1. orthorhombic Th-Au compound ThAu3 (space group Pmmn): r²SCAN average volume per atom 21.7 A^3/atom
2. monoclinic TaOCl2 (space group P2/m): r2SCAN+rVV10 E_form -2.14 eV/atom [experiment: TaOCl2 (phase not stated): formation enthalpy = -2.038 eV/atom (298 K)]
3. trirutile Bi2MgO6: r2SCANh net spin moment 0.00 μB/atom
4. ThOSe (space group P4/nmm): r²SCAN shear modulus μ 64 GPa, modulus of elasticity 163 GPa
5. rhombohedral titanium tantalum gallium carbide Ti3Ta2Ga2C4 (space group R-3m), He_{i} center: r²SCAN He–host binding energy for a single guest atom -1.16 eV, V(host + one He atom) − V(host) 1.7 Å^3, change in total magnetic moment of the cell on adding one He atom 0.00 μB
6. monoclinic Ga2SnO4Cl2 (space group C2/m): r2SCAN+rVV10 volumetric mass density 4.61 g/cm^3, E_coh 4.40 eV/atom
7. K2Se2S (space group Cmc21): r2SCAN+rVV10 net spin moment 0.00 μB/atom
8. tetragonal barium beryllium silicide BaBe4Si3 (101) (space group P4/mmm), same orientation, cut at a different position: r²SCAN surface formation energy 0.95 J/m²